Simulation summary

Crystal  Space group  Method  Result  expt.
cubic BaTiO3  Pm-3m  HSE06  computed direct band gap 3.30 eV; computed electronic band gap Eg with SOC included 3.21 eV  band gap 3.41 eV (thermal gap from high-temperature equilibrium conductivity (above 600 C), conductivity minimum vs PO2)
Zr6BCl14  Cmce  r2SCAN  band-gap shift per unit pressure -39.3 meV/GPa; computed hydrostatic deformation potential of the gap (dE_g/dlnV) 0.94 eV; computed direct band gap deformation potential ∂Eg,dir/∂ln V 0.94 eV; logarithmic volume derivative of the magnetic moment 0.12; K 24.0 GPa  -
C12H18  R-3  r2SCAN+rVV10  number of 2p electrons per carbon atom in filled states 3.2; centre of gravity of the occupied C 2p states with respect to the top of the valence band -5.11 eV; number of 1s electrons per hydrogen atom in filled states 0.7; centre of gravity of the occupied H 1s states with respect to the top of the valence band -5.12 eV  -
FeRuIrGe  F-43m  r2SCAN  iron site moment 3.34 Bohr magnetons; ruthenium site moment 0.77 Bohr magnetons; iridium site moment 0.47 Bohr magnetons  -
Hf2CrAl3  P6_3/mmc  r2SCAN  imaginary part of the interband dielectric function at 0.5 eV 27; imaginary part of the interband dielectric function at 0.75 eV 30; imaginary part of the interband dielectric function at 1 eV 33; imaginary part of the interband dielectric function at 1.25 eV 27; imaginary part of the interband dielectric function at 1.5 eV 28; imaginary part of the interband dielectric function at 2 eV 24  -
Hf2WO4(PO4)2  Pbcn  r2SCAN  P–O nearest-neighbor distance 1.52 Å; W–O nearest-neighbor distance 1.77 Å; Hf–O nearest-neighbor distance 2.01 Å  -
Cs2K2OsO4  C2/m  r2SCAN  electron effective mass along b 2.1 mₑ; me* at 18° from the ab-plane normal 3.3 mₑ; effective mass mn* for electrons 18° away from the a axis 25 mₑ  -
C24H32N2NiO10  P-1  r2SCAN+rVV10  nitrogen site moment 0.04 Bohr magnetons; nickel site moment 1.66 Bohr magnetons  -
K3UO2F5  I41/a  r2SCAN with spin–orbit coupling  SOC-induced valence-band spin splitting 0.00 meV; valence-band spin-splitting strength αv 0.00 eV Å; conduction-band spin splitting 0.00 meV; spin-splitting coefficient αCB 0.00 eV Å  -
Hf2Fe2Ir2ZnAl  P-4m2  r2SCAN with spin–orbit coupling  anisotropy constant K -2.84 MJ/m³; anisotropy energy E_ani -1.1 meV per magnetic atom  -
YRuRh2B  P4/mmm  r2SCAN  imaginary part of the interband dielectric function at 0.5 eV 29; imaginary part of the interband dielectric function at 0.75 eV 29; imaginary part of the interband dielectric function at 1 eV 30; imaginary part of the interband dielectric function at 1.25 eV 21; imaginary part of the interband dielectric function at 1.5 eV 14; imaginary part of the interband dielectric function at 2 eV 18  -
Zr5Ga  P4/mmm  r2SCAN  ρλ along the worst axis 21.1 ×10⁻¹⁶ Ω m²  -